Calculated properties

When Al₂FeRu (P4/mmm, no. 123) (under 2 GPa) is calculated with DFT (PBE) (remark: doubtful), the largest spin moment on one atom is 0.841 μB.
We ran DFT-LDA on CuBS2 (I-42d) (-1.2% biaxial strain in the (001) plane) and found that its mean electron effective mass is 0.45 m_e.
We ran PBE+D3(BJ) on W2TiMoSe8 (Pmm2) (+2% biaxial strain in the (010) plane, other dimensions held) and found that its calculated band gap is 0.00 eV.
We ran DFT (PBE) on KLaO₆Ru₂ (P4/mmm, no. 123) (-1.2% axial strain in the [001] direction) and found that its volume is 12.4 Å³/atom.
When AlBe₄Cu (F4̄3m, no. 216) (biaxial ε∥ = -4.5%, (110) plane) is calculated with DFT (PBE), the calculated band gap is 0.00 eV.
When CMo₂NTi₂ (I4̄m2, no. 119) (biaxial ε∥ = -1.2%, (100) plane) is calculated with DFT (PBE), the volume is 12.6 Å³/atom.
When NbSi₂Zr (P2₁/m, no. 11) is calculated with DFT (PBEsol), the density is 6.174 g/cm³, the mean distance to the nearest neighbour is 2.540 Å, the lattice constant a is 5.154 Å, the lattice constant b is 3.744 Å, the lattice constant c is 6.701 Å and the β of the conventional cell is 91.35 °.
When Ca₃In₂Sb₄ (Pnnm, no. 58) is calculated with SevenNet-0 (machine-learned potential) (remark: without LO-TO splitting), the highest zone-center phonon frequency is 146 cm-1.
We ran r2SCAN meta-GGA on MoNbSe₈W₂ (P3m1, no. 156) (remark: doubtful: it includes the strain energy of another functional's geometry) and found that its formation energy is -0.71 eV/atom.
When Ge₂Pd₃PtSi₂ (Pm, no. 6) (+1% axial strain in the [100] direction) is calculated with r2SCAN meta-GGA, the density of states within about 0.2 eV of the Fermi level is 0.243 states/eV per atom.
When N₅NbTi₄ (I4/mmm, no. 139) is calculated with optB88-vdW (remark: doubtful), the density of states within about 0.2 eV of the Fermi level is 0.423 states/eV per atom.
When glaserite-type K₃NaO₈Se₂ is calculated with LAK, the calculated band gap is 4.64 eV.